First-principles data

Y<sub>3</sub>Zr<sub>3</sub>Sb<sub>2</sub>As<sub>4</sub> (space group P-1, No. 2)
functional: r²SCAN
mean atomic volume: 24 Å³ per atom